At the HISS level, the (100) surface of KBH4 [P42/nmc] (11.6 Å film) (remark: doubtful: it includes the strain energy of another functional's geometry) shows a surface energy of 0.22 J/m2.
At the r2SCAN level, the (101) face of tetragonal SrRhGa intermetallic [No. 129] (3.7 Å thick) shows a surface energy of 0.96 J/m2.
According to SOGGA, the (11-20) rhombohedral potassium magnesium cadmium arsenide KMg2Cd2As3 surface [No. 166] (4.4 Å thick) (remark: doubtful: it includes the strain energy of another functional's geometry) has a surface energy of 0.50 J/m2.
At the TM level, the (11-20) surface of PtPd5 [P-6m2] (8.2 Å film) (remark: doubtful: it includes the strain energy of another functional's geometry) shows a surface energy of 2.23 J/m2.
At the PBEsol+SOC level, the (110) surface of rock-salt SnSe [Fm-3m] (14.7 Å film) (remark: doubtful: it includes the strain energy of another functional's geometry) shows a surface energy of 0.44 J/m2.
At the PBEsol+SOC level, the (10-10) rhombohedral Ba2 O6 Pr1 Sb1 surface [No. 148] (3.5 Å thick) shows a surface energy of 0.93 J/m2.
At the MACE-MPA-0 (machine-learned potential) level, the (001) face of tetragonal TaNb2 intermetallic [No. 139] (14.8 Å thick) shows a surface energy of 2.16 J/m2.
At the MS-B86bl level, the (100) surface of MgPtGa3 [I4mm] (5.7 Å film) (remark: doubtful: it includes the strain energy of another functional's geometry) shows a surface energy of 0.95 J/m2.
According to HSE06, the (11-20) surface of Ti2SnN [R3m] (4.6 Å film) (remark: doubtful: it includes the strain energy of another functional's geometry) has a surface energy of 1.56 J/m2.
According to r2SCAN, the (110) face of tetragonal AuAgIn intermetallic [No. 107] (12.6 Å thick) has a surface energy of 0.48 J/m2.
According to LDA, the (001) orthorhombic titanium zinc oxide Ti2ZnO surface [No. 63] (10.3 Å thick) (remark: doubtful: it includes the strain energy of another functional's geometry) has a surface energy of 1.73 J/m2.
According to HISS, the (100) face of tetragonal Ca2LaAu2 intermetallic [No. 127] (11.8 Å thick) (remark: doubtful: it includes the strain energy of another functional's geometry) has a surface energy of 0.82 J/m2.
According to r2SCAN, the (11-20) trigonal mercury arsenide HgAs2 surface [No. 164] (7.4 Å thick) (remark: doubtful: it includes the strain energy of another functional's geometry) has a surface energy of 0.10 J/m2.
At the HSE06 level, the (010) surface of MnBiS2Cl [Pnma] (7.7 Å film) (remark: not the ground state) shows a surface energy of 0.33 J/m2.
At the PBEsol level, the (100) face of tetragonal VPdAu intermetallic [No. 107] (11.0 Å thick) shows a surface energy of 1.98 J/m2.
At the HISS level, the (10-10) face of hexagonal ScCu3Ga2 intermetallic [No. 194] (10.7 Å thick) (remark: doubtful: it includes the strain energy of another functional's geometry) shows a surface energy of 1.56 J/m2.
At the r2SCAN level, the (110) surface of Hf2VZn [P4/mmm] (6.9 Å film) (remark: doubtful) shows a surface energy of 1.70 J/m2.
According to r²SCAN+SOC, the (100) tetragonal lanthanum zinc silicide LaZn3Si surface [No. 107] (4.2 Å thick) (remark: doubtful: it includes the strain energy of another functional's geometry) has a surface energy of 1.25 J/m2.
At the PBEsol level, the (11-20) rhombohedral S1 Sc2 Si1 surface [No. 166] (3.7 Å thick) shows a surface energy of 1.31 J/m2.
At the PBEsol level, the (101) tetragonal B1 Mo4 Si1 surface [No. 124] (9.2 Å thick) shows a surface energy of 2.87 J/m2.
According to MACE-MPA-0 (machine-learned potential), the (11-20) trigonal C1 Mo2 N1 Ta2 surface [No. 164] (9.3 Å thick) has a surface energy of 2.47 J/m2.
According to PET-OMAD-S (machine-learned potential), the (010) face of orthorhombic Mg5Rh6Bi intermetallic [No. 65] (19.8 Å thick) has a surface energy of 1.71 J/m2.
According to r²SCAN+D3(BJ)-ATM, the (110) face of tetragonal RuPt intermetallic [No. 129] (3.8 Å thick) has a surface energy of 2.83 J/m2.
At the r²SCAN+SOC level, the (100) face of tetragonal W3Mo intermetallic [No. 129] (9.4 Å thick) (remark: doubtful: it includes the strain energy of another functional's geometry) shows a surface energy of 4.15 J/m2.
According to HSE06, the (111) cubic yttrium aluminum nitride Y6Al2N surface [No. 225] (21.9 Å thick) (remark: doubtful: it includes the strain energy of another functional's geometry) has a surface energy of 1.06 J/m2.
According to r²SCAN+rVV10, the (110) tetragonal Pb4 S1 Se2 Te1 surface [No. 123] (6.2 Å thick) has a surface energy of 0.24 J/m2.
According to HISS, the (110) face of tetragonal YHf4Ru5 intermetallic [No. 123] (9.1 Å thick) (remark: doubtful: it includes the strain energy of another functional's geometry) has a surface energy of 2.71 J/m2.
At the r2SCAN level, the (001) surface of ZrNiSi [I4/mmm] (19.4 Å film) shows a surface energy of 1.85 J/m2.
At the r2SCAN level, the (110) face of cubic Ti2FeIr intermetallic [No. 225] (6.4 Å thick) (remark: doubtful) shows a surface energy of 2.33 J/m2.
At the rigid-ion Morse (force field) level, the (100) orthorhombic lithium zirconium oxide surface [No. 65] (8.4 Å thick) shows a surface energy of 1.48 J/m2.
According to MACE-MPA-0 (machine-learned potential), the (100) surface of BaAl2S4 [I422] (11.5 Å film) has a surface energy of 0.26 J/m2.
At the rMS-RPBEl level, the (111) face of cubic CaTl3 intermetallic [No. 221] (22.0 Å thick) (remark: doubtful: it includes the strain energy of another functional's geometry) shows a surface energy of 0.33 J/m2.